Calculations on the reaction ZrBr* + 3 F* → Zr vacancy + ZrF3Br(g) at a top Zr atom (originally bonded to 6 F) on amorphous ZrF4 (1.39 nm² cell) with HSE06-D3(BJ)//r²SCAN+rVV10 (remark: not checked against measurements; one site of one small amorphous model) yield a desorption energy of the etch product of 2.71 eV.

Calculations on a Ga atom (bonded to 4 O; to 5 O without the defect; 2.42 Å from the defect) at an O vacancy (charge 0; the missing O was bonded to 1 Ga and 2 Zn; nearest metals Zn at 1.6 Å, Zn at 1.6 Å, Ga at 2.4 Å, Zn at 2.7 Å and Zn at 2.8 Å) in amorphous Ga-Zn oxide (Ga:Zn = 1:5) with r2SCAN (remark: such values missed their lab check; a learned potential made the glass) yield a quadrupole coupling C_Q of ⁷¹Ga of 21.3 MHz and a field-gradient asymmetry η of 0.24.

With r2SCAN, we obtain for a Zn atom (bonded to 5 O and 1 H; to 5 O without the defect; 2.07 Å from the defect) at an O vacancy holding one H (charge -1; as H on metal; the missing O was bonded to 1 In and 3 Zn; nearest metals Zn at 1.3 Å, In at 2.0 Å, Zn at 2.1 Å, Zn at 2.3 Å and Zn at 3.1 Å) in amorphous ternary oxide containing indium and zinc in a mole ratio of 1 to 3 (remark: such values missed their lab check; a learned potential made the glass; it may ionize in a larger cell; metals trap two of the electrons, and in HSE06 such forms are almost never as stable as charge +1) a quadrupole coupling C_Q of ⁶⁷Zn of 15.7 MHz and a field-gradient asymmetry η of 0.64.

With r²SCAN-D4/SMD//B3LYP-D4, we obtain for Si–C bond oxidation by H2O2 in aqueous solution for the Si(OH)2F-CH3 cluster model of low-k organosilicate glass (3 more waters included explicitly, 1 mol dm⁻³ etchant, oxidation proceeds stepwise) (remark: this method missed its lab check) a Gibbs energy barrier at 25 °C (largest rise from the reactants or any minimum reached first) of 105.0 kJ/mol and a log10 of the Eyring rate per bond in s⁻¹ (25 °C, 1 mol/L of etchant) of -5.6.